1. reaction Ti(CH3)2Cp2* → Ti(cyclo[CCHCHCHCH])(CH3)2(Cp)* + H* on Al-terminated Al3Ti(110): rev-vdW-DF2 (remark: it probably has a faster way to split) carbon-hydrogen distance in the activated complex (bond being broken) 1.35 Å, imaginary frequency of the transition state (magnitude, rigid slab) 827 cm⁻¹, transition-state net Bader charge of the adsorbate -1.16 e, ΔZPE‡ (forward) -0.21 eV
2. a-InGaZnO4:O_i, at a site where it rests at charge 0 as a peroxide ion, with O bonded to Ga at 2.05 Å, and O bonded to In at 2.15 Å, In at 2.21 Å, In at 2.65 Å: HSE06 (remark: a learned potential made the glass; not checked against measurements, and a related check on crystals missed; one site in one model) transition level ε(0/-2) measured from the VBM 1.73 eV
3. gas-phase reaction WF5Cl → WF5 + Cl: PBE0-D3(BJ) ΔH_diss(298 K) of the bond 322.5 kJ mol⁻¹, entropy change of the reaction at 298 K and 1 bar 160 J/(mol K)
4. K–Xe pair (neutral atoms, isolated), most stable electronic state found, E = 0 for the dissociated atoms: scalar-relativistic r2SCAN (remark: not checked against measurements) interaction energy at a separation of 0.6 Å 1034.1 eV, interaction energy at a separation of 0.7 Å 626.6 eV, interaction energy at a separation of 0.8 Å 407.9 eV, interaction energy at a separation of 0.9 Å 277.8 eV, interaction energy at a separation of 1 Å 194.9 eV, interaction energy at a separation of 1.1 Å 137.6 eV
5. zinc-blende AlP in F-43m, interstitial O, charge -2, no free-carrier scattering, 1e20 defects/cm³: r2SCAN + T-matrix and Boltzmann transport (remark: this method missed its lab check on dopants that give free carriers; the defect's scattering is probably a little low) κ_lat at 300 K with defect-induced IFC changes alone (defect mass set to zero) 51.6 W/(m K)
6. Al0.75Sc0.25N constrained to the flat-layered hexagonal structure and containing 18.8% Zn on a cation basis plus compensating V_N on 6.25% of the N sublattice, cell and ions relaxed to zero stress, single Al27Sc12Zn9N45 SQS cell: PBEsol (remark: not checked against measurements) lattice parameter a 3.442 Å, cell length c 4.274 Å
7. gas-phase dissociative ionization e⁻ + Si(NHSiMe3) → Si⁺ + NHSiMe3 + 2 e⁻: CCSD(T)//ωB97X-D3(BJ) (remark: not checked against measurements) minimum energy thermochemically required for the reaction at 0 K 12.71 eV
8. Pt at the (10-12)[1-210] symmetric tilt grain boundary in hcp Ru, one solute atom per 0.69 nm²: r²SCAN (remark: this method missed its lab check) solute segregation energy to the lowest-energy site from a substitutional site in bulk Ru (negative if bound) -0.18 eV
9. bare (110) face of molybdenum, Mo(CO)6 adsorbed on a full inhibitor layer of 2,2,6,6-tetramethyl-3,5-heptanedione (enol) (bound by Hthd → C11H19O2* + ½ H2; 1.3 per nm²), in-plane cell area 1.54 nm²: transition-state theory on r2SCAN+rVV10 (remark: not checked against measurements; it binds more strongly between the inhibitors; with estimated vibrations) common logarithm of k_des in s⁻¹ for the molecularly adsorbed species leaving intact at 150 °C 12.4
10. the gas-phase dissociative electron attachment e⁻ + pyridine → C5H4N⁻ (SMILES [c]1ccncc1) + H: PBE0-D3(BJ)//ωB97X-D3(BJ) (remark: not checked against measurements) minimum energy thermochemically required for the reaction at 0 K 3.34 eV
11. rutile TiO2 with 1 Hf for Ti in 8 formula units, (101) film clamped to the lattice of MoO2, space group P1, the ideal rutile cell's axes: PBEsol (remark: the same calculation in PBEsol on the r2SCAN+rVV10 structure missed its lab check; for one orientation of the dopants) ε∞ along a 6.05, ε∞ (E ∥ b) 6.30, high-frequency dielectric constant along c 7.83
12. an O vacancy in amorphous In-Ga-Zn oxide (In:Ga:Zn = 1:1:4), 156-atom sample no. 3, Fermi level at the conduction band minimum, against ½O2: HSE06 (relaxed in HSE06) (remark: a learned potential made the glass; not checked against measurements; the highest saddle's energy is only estimated) formation energy of the most stable site plus percolation barrier for migration, charge +2 3.94 eV
13. anatase TiO2 with 2 Ta for Ti and 2 N for O in 8 formula units, lowest arrangement found, stress-free, space group P2221: PBEsol (remark: not checked against measurements) wavenumber of the lowest-lying optic mode at the Brillouin-zone centre (24-atom cell, no LO–TO splitting) 56 cm⁻¹, maximum optical phonon frequency at Γ (24-atom cell, LO–TO splitting neglected) 1002 cm⁻¹
14. interstitial H in amorphous In-Zn oxide (In:Zn = 1:5), 150-atom sample no. 3, Fermi level at the conduction band minimum, against ½H2: r²SCAN (remark: a learned potential made the glass; not checked against measurements) formation energy at the most stable site in charge state +1 -1.29 eV, defect formation energy at the lowest-energy site (q = -1, only the hydride counted for q = -1) 0.51 eV
15. amorphous In-Ga-Zn oxide (In:Ga:Zn = 5:1:3), Zn atom (bonded to 4 O; 2.55 Å from the defect) at an O vacancy holding two H (charge +2; as one H on metal and a hydroxyl; the missing O was bonded to 3 In and 1 Ga; nearest metals Ga at 1.8 Å, In at 2.3 Å, In at 2.3 Å, In at 2.3 Å and In at 3.5 Å): r²SCAN (remark: not checked against measurements; a learned potential made the glass; without the cell's charged background, about 0.2 eV higher per unit of positive charge; with the core hole its sign may differ) initial-state contribution to the Zn 1s binding energy shift from the average over Zn atoms in the defect-free film 0.48 eV, change in the atom's initial-state Zn 1s binding energy on introducing the defect 0.17 eV
16. gaseous SiMe3(O2CH): PBE0-D3(BJ) electric dipole moment 2.10 D, energy of the highest occupied molecular orbital -8.14 eV, computed HOMO/LUMO gap, ΔEH-L 7.88 eV, ZPE correction to the electronic energy 355.1 kJ mol⁻¹, standard entropy S° at 298 K 409 J/(mol K), harmonic wavenumber of the strongest infrared band 1256 cm⁻¹
17. OH-terminated a-SiO2, 4.1 OH/nm², etch step (*O)3SiF + HF(g) + HF(g) → (*O)2SiF2 + *OH + HF(g) (HF breaking the Si-O back bond, with a second HF as the proton's relay), four-coordinate silicon site, initial bond distances 1.56 Å to fluorine and 1.61, 1.62 and 1.63 Å to oxygen, 1.45 nm² cell: r2SCAN+rVV10 (remark: one patch of a glass that a learned potential made; one site of one small amorphous model; the surface is metastable, as it has a lower form) new Si–F bond length in the product 1.58 Å, new O–H bond length in the product 0.97 Å
18. aqueous cleavage of the Si-N bond of Si(OH)3-N(SiH3)2 (a cluster model of silicon nitride) by NH2OH (by its O), 3 added explicit waters, c(etchant) = 1 mol/L, along the associative path: ωB97M-V/SMD//B3LYP-D4 (remark: this method missed its lab check; in ωB97M-V/SMD it lies below a neighboring minimum, so is no barrier from that side) Gibbs free energy of TS3 (Si-N bond cleavage) relative to the separated reactants at 25 °C 54.7 kJ mol⁻¹
19. magnesium and zirconium co-doped AlN, hexagonal BN-like polymorph with planarity enforced, 12.5% and 12.5% of cation sites respectively, cell and ions relaxed to zero stress, single Al36Mg6Zr6N48 SQS cell: PBEsol (remark: not checked against measurements) total energy relative to the wurtzite structure 84.2 meV per formula unit
20. Si–Ge bond oxidation in Si(GeH3)(OH)2-GeH3 (SiGe cluster model) by aqueous HOCl, stepwise oxidation mechanism, 3 additional explicit waters, etchant concentration 1 mol/L: r2SCAN-D4/SMD//B3LYP-D4 (remark: this method missed its lab check; ωB97M-V's barriers for Ge and SiGe are far above those from measured etch rates) free energy of activation ΔG_act (25 °C, max. rise from reactants or any prior minimum) 53.6 kJ mol⁻¹, log10 of the Eyring rate constant per bond (s⁻¹) at 25 °C and 1 M etchant 3.4
21. amorphous ternary oxide containing indium and gallium in a mole ratio of 1 to 1, O atom (bonded to 2 In and 2 Ga at 1.90 to 2.15 Å), pristine, quenched model 2: r²SCAN (remark: such values missed their lab check; a learned potential made the glass) ¹⁷O quadrupolar coupling constant C_Q 1.70 MHz, electric field gradient asymmetry parameter 0.71
22. Gd in place of Hf paired with a vacancy of O at the 180° domain wall on (010) in polar orthorhombic (Pca21) HfO2, with the tetragonal pattern reversed and the polar layers in register, which is locally Pbca, charge +1, defect at (0, 0, 0) and (0.25, -0.25, -0.25) of the non-polar parent's cell, 3-fold O site, one defect per 53 Å² of wall, wall moving with oxygen crossing the cation plane: LDA on r2SCAN+rVV10 geometries (remark: not checked against measurements; the defect partly reverses its neighbours; the defect changes its form as the wall passes; a layer can be half reversed, so the wall's places are only nominal; the defect's form is only metastable; a lower path may be missing; uncorrected for its images' field, which can attract the wall) ΔE‡ of the domain-wall step through the defect, easier direction 0.978 eV, Eb (wall step through the defect, harder direction) 1.271 eV, highest overall energy barrier for domain-wall motion past the defect in the easier direction 1.304 eV, largest overall uphill energy for the domain wall to get past the defect, harder of the two directions 1.541 eV
23. α-AlF3(01-12) with one added AlF3 unit, ligand transfer F* + BCl3 → Cl* + BFCl2, which hands Cl to the added Al atom (originally bonded to 5 F), 1.92 nm² cell: transition-state theory on HSE06-D3(BJ)//r2SCAN+rVV10 (remark: r2SCAN+rVV10 missed its lab check on barriers; a higher saddle may lie on the way; much of the barrier may be the way back from a partly reacted state; the barrier may be largely the molecule's release from another site) log10(rate/s⁻¹) per free site, from the gas at 1 Torr and 150 °C -2.1, log10(rate/s⁻¹) per free site, from the gas at 1 Torr and 250 °C -1.5, log10(rate/s⁻¹) per free site, from the gas at 1 Torr and 350 °C -1.0, common logarithm of the elementary-step rate constant in s⁻¹ at 150 °C, referenced to the adsorbed state -0.7, common logarithm of the elementary-step rate constant in s⁻¹ at 250 °C, referenced to the adsorbed state 2.0, common logarithm of the elementary-step rate constant in s⁻¹ at 350 °C, referenced to the adsorbed state 3.8
24. near-interface V_N, Si3N4 on the polar faces of GaN, 4.0 Å deep in a-Si3N4 on N-face GaN (000-1), interface 2, 3 Si neighbours: HSE06 (remark: one site in one model) net magnetic moment (spin only) in charge state 0 1 μ_B, d_min(Si–Si) across the vacancy, q = 0 2.47 Å, Hirshfeld spin moment of the Si atom carrying the most spin, charge state 0 0.33 μ_B
25. bare (111) face of copper, bis(ethylcyclopentadienyl)ruthenium adsorbed on a full inhibitor layer of ethanol (bound by EtOH → C2H5O* + ½ H2; 4.7 per nm²), less one molecule per cell,, 1.48 nm² supercell, gas pressure 10 Pa: transition-state theory on r2SCAN+rVV10 (remark: not checked against measurements; with estimated vibrations) log10(θ) at adsorption-desorption equilibrium for the intact molecule, 250 °C, reactions ignored -7.8
26. alpha-Al2O3 in R-3c, rhombohedral, nearest-neighbor C_O–C_O pair, charge +2, atom: Al with 4 O at 1.73 to 2.16 Å and 2 C at 2.06 to 2.07 Å, 2.1 Å from the defect: r²SCAN QTAIM atomic charge of Al in the ground state 2.46 e, change in Al Bader charge relative to the perfect crystal -0.05 e
27. non-crystalline In–Ga–Zn oxide with [In]:[Ga]:[Zn] = 4:1:1, In atom (bonded to 6 O; 2.73 Å from the defect) at interstitial H (charge +1; as a hydroxyl; nearest metals Zn at 2.4 Å, In at 2.5 Å, In at 2.6 Å, In at 2.7 Å and In at 2.7 Å): r²SCAN (remark: not checked against measurements; a learned potential made the glass; without the cell's charged background, about 0.2 eV higher per unit of positive charge; with the core hole its sign may differ) initial-state contribution to the In 1s binding energy shift from the average over In atoms in the defect-free film -0.33 eV, change in the atom's initial-state In 1s binding energy on introducing the defect 0.05 eV
28. solid Ni(tmeda)(C8H4F3O2S)2 (C8H4F3O2S has SMILES O=C(C=C([O-])C(F)(F)F)c1cccs1), crystalline molecular solid, P21/c symmetry, primitive-cell Z = 4: rev-vdW-DF2 mean distance between bonded nickel and oxygen atoms 2.024 Å, mean distance between bonded nickel and nitrogen atoms 2.160 Å, smallest intermolecular F–H separation 2.35 Å, smallest intermolecular C–H separation 2.75 Å, smallest intermolecular F–C separation 3.01 Å
29. bare TiN (100) substrate, O atom (bonded to H and S, and to Ti of the surface) of intact adsorbed MeSO3H, coverage 0.86 × 10¹⁴ cm⁻²: r2SCAN ΔSCF on r2SCAN+rVV10 geometries (remark: its lab check passed, but had no case like this; at best metastable, as a reacted form is lower) oxygen 1s electron binding energy below the Fermi level after calibration against a single experimental peak 535.08 eV
30. an isolated pair of neutral Nb and Mo atoms, lowest electronic state found, relative to the separate atoms: scalar-relativistic ωB97M-V (remark: not checked against measurements) interaction energy at a separation of 0.3 Å 10342.7 eV, interaction energy at a separation of 0.35 Å 7009.6 eV, interaction energy at a separation of 0.4 Å 4992.3 eV, interaction energy at a separation of 0.45 Å 3503.0 eV, interaction energy at a separation of 0.5 Å 2513.4 eV, interaction energy at a separation of 0.6 Å 1405.9 eV
31. V_O containing one H in amorphous In_1Ga_3Zn_6O_x, mean of the values at the individual sites: HSE06 (remark: a learned potential made the glass; not checked against measurements) H incorporation energy per atom in the vacancy, referenced to H2 gas, charge 0 when empty and +1 when filled, Fermi level at the CBM (negative is favorable) -0.29 eV, H incorporation energy per atom in the vacancy, referenced to H2 gas, charge +2 when empty and +1 when filled, Fermi level at the CBM (negative is favorable) -0.67 eV
32. CH3C(CH)OH adsorbate on the Al/Co-terminated CoAl(110) facet: rev-vdW-DF2 smallest bond length between C of the adsorbate and Co of the surface 1.95 Å, smallest bond length between C of the adsorbate and Al of the surface 2.19 Å, smallest bond length between O of the adsorbate and Al of the surface 2.00 Å, maximum C-H bond length within the adsorbate 1.12 Å, longest C-C bond length in the adsorbate 1.50 Å, length of the C–O bond in the adsorbed state 1.48 Å